Simulation summary

Task: estimate the MACE-MPA-0 (machine-learned potential) result for a neutral Sc vacancy in LiScTl2F6 (Fm-3m) (40-atom cell, from the pure elements).
Answer: defect formation energy 11.6 eV

Task: estimate the r2SCAN+D3(BJ) result for the neutral bismuth vacancy in BiSBr (bismuth thiobromide) (P21/m) (24-atom cell, from the pure elements).
Answer: defect formation energy 3.3 eV

Task: estimate the DFT-PBEsol result for a neutral Si-on-Al antisite in YAlSi (I41md) (30-atom cell, from the pure elements).
Answer: defect formation energy 0.3 eV

Task: estimate the DFT-r2SCAN result for a neutral Mn-on-W antisite in MnWO4 (P-1) (36-atom cell, from the pure elements).
Answer: defect formation energy 1.4 eV

Task: estimate the MS-B86bl result for the neutral indium vacancy in LaPd3In2 (P63/mmc) (36-atom cell, from the pure elements) (remark: doubtful: it includes the strain energy of another functional's geometry).
Answer: defect formation energy 2.1 eV

Task: estimate the DFT-HSE06 result for the neutral cobalt vacancy (6-fold site) in Co5NiSe8 (I-4m2) (28-atom cell, from the pure elements) (remark: doubtful: it includes the strain energy of another functional's geometry).
Answer: defect formation energy 1.8 eV

Q: What does DFT-PBEsol give for the neutral ruthenium vacancy in Sr2RuGa3 (P63/mmc) (36-atom cell, from the pure elements)?
A: The defect formation energy is 1.5 eV.

Q: What does DFT-r2SCAN give for the neutral manganese vacancy in a sheet of CdMn2Br6 (36-atom cell, from the pure elements) (remark: doubtful: it includes the strain energy of another functional's geometry)?
A: The defect formation energy is 4.2 eV.

Q: What does DFT-r2SCAN give for a neutral Ba vacancy (9-fold site) in Ba3SeO6 (R-3) (30-atom cell, from the pure elements)?
A: The defect formation energy is 8.7 eV.

Q: What does DFT-HSE06 give for neutral interstitial silver in KAgHfF6 (P312) (27-atom cell, from the pure elements) (remark: doubtful: it includes the strain energy of another functional's geometry)?
A: The defect formation energy is 2.3 eV.

Q: What does r2SCAN+D3(BJ)-ATM give for a neutral Pt-on-La antisite (next to 2 Pt, 1 S and 3 Se) in La6PtSe3S2 (P-1) (36-atom cell, from the pure elements) (remark: doubtful: it includes the strain energy of another functional's geometry)?
A: The defect formation energy is 2.5 eV.

Q: What does PET-OMAD-S (machine-learned potential) give for a neutral Ge-on-Si antisite in Zr2Cu2GeSiP2 (P-4m2) (32-atom cell, from the pure elements)?
A: The defect formation energy is 0.1 eV.

Task: estimate the BEEF-vdW result for neutral interstitial silver in ZrPdSi (Pnma) (24-atom cell, from the pure elements).
Answer: defect formation energy 6.1 eV

Task: estimate the SevenNet-l3i5 (machine-learned potential) result for neutral antisite phosphorus on the nitrogen sublattice (site 1 of 2) in Ga6N2P3As (P3m1) (36-atom cell, from the pure elements).
Answer: defect formation energy -0.7 eV

Q: What does DFT-HSE06 give for the neutral germanium vacancy in SnGeSi6 (P3m1) (32-atom cell, from the pure elements) (remark: doubtful: it includes the strain energy of another functional's geometry)?
A: The defect formation energy is 3.9 eV.

Task: estimate the DFT-r2SCAN result for the neutral strontium vacancy in Sr2Au3Ga6 (P31m) (33-atom cell, from the pure elements).
Answer: defect formation energy 3.2 eV

Q: What does r2SCAN+D3(BJ) give for a neutral Ba vacancy in BaPb2I6 (R-3m) (36-atom cell, from the pure elements) (remark: doubtful: it includes the strain energy of another functional's geometry)?
A: The defect formation energy is 8.1 eV.

Task: estimate the DFT-r2SCAN result for neutral interstitial phosphorus in Ga3Al5P8 (Amm2) (32-atom cell, from the pure elements).
Answer: defect formation energy 3.7 eV

Task: estimate the vdW-DF-C09 result for the neutral iron vacancy (site 6 of 6) in Fe14ZnGe (Cmmm) (32-atom cell, from the pure elements) (remark: doubtful: it includes the strain energy of another functional's geometry).
Answer: defect formation energy 2.3 eV

Task: estimate the DFT-r2SCAN result for a neutral P-on-Ga antisite (site 4 of 4) in In2Ga6P7As (Cm) (32-atom cell, from the pure elements) (remark: doubtful: it includes the strain energy of another functional's geometry).
Answer: defect formation energy 2.9 eV

Q: What does PET-OMat-S (machine-learned potential) give for neutral antisite arsenic on the calcium sublattice in Ca2Pd3AgAs4 (P-4m2) (40-atom cell, from the pure elements)?
A: The defect formation energy is 3.7 eV.

Q: What does DFT-r2SCAN give for neutral antisite scandium on the aluminum sublattice (12-fold site) in ScFeAl5 (P4/mmm) (28-atom cell, from the pure elements)?
A: The defect formation energy is 1.3 eV.

Q: What does SevenNet-l3i5 (machine-learned potential) give for the neutral oxygen vacancy (next to 1 Cd, 1 Mg and 2 Zn) in MgCdZn4O6 (P3) (36-atom cell, from the pure elements)?
A: The defect formation energy is 3.9 eV.

Task: estimate the DFT-HSE06 result for the neutral iodine vacancy (next to 1 In and 5 Tl) in Tl3In2I5 (C2/m) (30-atom cell, from the pure elements) (remark: doubtful: it includes the strain energy of another functional's geometry).
Answer: defect formation energy 2.8 eV

Q: What does DFT-r2SCAN give for the neutral oxygen vacancy (site 1 of 8) in TiGeO4 (Cm) (36-atom cell, from the pure elements)?
A: The defect formation energy is 4.4 eV.

Task: estimate the r2SCAN+rVV10 result for a neutral Ba vacancy in BaYAgS2Se (Cmcm) (36-atom cell, from the pure elements).
Answer: defect formation energy 6.9 eV

Q: What does DFT-PBEsol give for the neutral oxygen vacancy (next to 2 Rh and 1 Te) in MnRh2TeO8 (P2/m) (24-atom cell, from the pure elements) (remark: doubtful)?
A: The defect formation energy is 2.6 eV.

Task: estimate the BEEF-vdW result for the neutral molybdenum vacancy (15-fold site) in Mo10Si5P (C2) (32-atom cell, from the pure elements) (remark: doubtful: it includes the strain energy of another functional's geometry).
Answer: defect formation energy 1.6 eV

Task: estimate the DFT-HSE06 result for the neutral niobium vacancy (site 2 of 7) in Nb13W3 (Amm2) (32-atom cell, Nb-rich) (remark: doubtful: it includes the strain energy of another functional's geometry).
Answer: defect formation energy 3.1 eV

Q: What does SOGGA give for the neutral selenium vacancy (site 3 of 4) in CdZnSSe (R3m) (48-atom cell, from the pure elements) (remark: doubtful: it includes the strain energy of another functional's geometry)?
A: The defect formation energy is 2.2 eV.

Q: What does DFT-r2SCAN give for a neutral In-on-Au antisite (8-fold site) in Ca3Au4Zn2In2 (P-3m1) (33-atom cell, from the pure elements) (remark: doubtful)?
A: The defect formation energy is 1.0 eV.

Q: What does TM give for the neutral hafnium vacancy (next to 6 Te) in Hf2TaSe3Te3 (P3m1) (36-atom cell, from the pure elements) (remark: doubtful: it includes the strain energy of another functional's geometry)?
A: The defect formation energy is 4.4 eV.